crystal & case & method & remark & result \\
\hline
amorphous InGaZnO₄ (a-InGaZnO₄) & O atom (bonded to 2 Ga and 1 Zn; 3.84 Å from the defect) at interstitial H (charge -1; as a hydroxyl; nearest metals Zn at 2.3 Å, Zn at 2.5 Å, Zn at 2.6 Å, In at 2.7 Å and Ga at 3.3 Å) & r2SCAN & such values missed their lab check; a learned potential made the glass; it may ionize in a larger cell; metals trap two of the electrons, and in HSE06 such forms are almost never as stable as charge +1 & quadrupole coupling C_Q of ¹⁷O 5.64 MHz; field-gradient asymmetry η 0.46 \\
amorphous indium gallium zinc oxide with an atomic ratio of In:Ga:Zn = 1:1:2 & O atom (bonded to 1 In and 3 Zn; 3.91 Å from the defect) at an O vacancy holding two H (charge +2; as one H on metal and a hydroxyl; the missing O was bonded to 2 In and 2 Zn; nearest metals In at 2.0 Å, Zn at 2.5 Å, In at 2.8 Å, Zn at 3.1 Å and Zn at 3.5 Å) & HSE06 on r²SCAN geometries & such values missed their lab check; a learned potential made the glass & quadrupole coupling C_Q of ¹⁷O -2.73 MHz \\
amorphous indium gallium zinc oxide with an atomic ratio of In:Ga:Zn = 4:2:3 & O atom (bonded to 3 In and 1 Ga; 3.86 Å from the defect) at interstitial H (charge -1; as H on metal; nearest metals In at 1.8 Å, In at 2.2 Å, Zn at 2.4 Å, In at 2.5 Å and In at 3.1 Å) & HSE06 on r²SCAN geometries & such values missed their lab check; a learned potential made the glass; usually not the lowest form at this charge & quadrupole coupling C_Q of ¹⁷O 1.49 MHz \\
amorphous indium gallium zinc oxide with an atomic ratio of In:Ga:Zn = 3:1:2 & O atom (bonded to 3 In at 2.01 to 2.21 Å), defect-free, quenched sample 5 & r2SCAN & such values missed their lab check; a learned potential made the glass & quadrupole coupling C_Q of ¹⁷O 4.30 MHz; field-gradient asymmetry η 0.84 \\